Formula, Symmetry, Method, Bulk modulus [GPa]
LaScAl2O6, P4/mmm, SevenNet-l3i5 (machine-learned potential), 199
PtCo3GeSi3, Pm, PET-OMat-S (machine-learned potential), 175
TiMoCSi, R3m, PET-MAD-S 1.6 (machine-learned potential), 180
Cd3PBi, Cmme, PET-OMat-S (machine-learned potential), 38